Task: estimate the r2SCAN meta-GGA result for CrMn2GeS6 (No. 146).
Answer: lattice constant a 6.145 Å, unit-cell edge length c 16.54 Å, density 3.932 g/cc and average nearest-neighbor distance ⟨dNN⟩ 2.414 Å